DFT results

Within DFT-r2SCAN, cubic Al2CNb3 [P4_132] is found to have a magnetic moment per atom of 0.0 Bohr magnetons per atom. cubic Ca2PtZn [Fm-3m] was studied in DFT-r2SCAN, where its heat of formation equals -0.6 eV/atom.